Simulation summary

crystal	symmetry	case	functional	remark	result
Na2AcLuSe4	P2/m, No. 10	-	PBEsol	without LO-TO splitting	ω_max(Γ) 179 cm⁻¹
BC8 elemental silicon	-	+1.5% (110) biaxial strain	SCC-DFTB (tight binding)	-	E(ε) − E(0) 4.862 meV/atom; average in-plane stress (tensile positive) 2.795 GPa
Zn2InGa3O8	R-3m	-	HSE06	-	calculated smallest direct gap 3.852 eV
LaAuO3	Ama2, No. 40	-	LDA	-	formation energy from the elements -2.3 eV per atom